First-principles data

r2SCAN meta-GGA predicts that Ti₄Mn₃Ga [Pmmm, #47] has a mean Bader charge (Ti) of 1.09 e, a mean Bader charge (Mn) of -1.06 e and a mean Bader charge (Ga) of -1.17 e.

r2SCAN meta-GGA predicts that CaLaZn₄ [F4̄3m, #216] has a mean Bader charge (Ca) of 1.28 e, a mean Bader charge (La) of 1.14 e and a mean Bader charge (Zn) of -0.60 e.